Within rev-vdW-DF2 on r2SCAN+rVV10 geometries, one Sc atom on a free-standing pristine HfS₂ monolayer with the octahedral 1T structure (remark: the same calculation in r2SCAN+rVV10 missed its lab check; may not be converged) is found to have a binding energy (at its deepest site, against the free atom, positive if bound) of 4.41 eV and an energy relative to the free atom (at the transition state for passing through) of -1.44 eV. gaseous AuCl (name: gold monochloride) was studied in binary-encounter-Bethe (BEB) theory on Hartree-Fock orbitals with an ωB97M-V threshold (remark: not checked against measurements; its ionization threshold is unsure), where its total electron-impact ionization cross section at 12 eV equals 0.540 Å².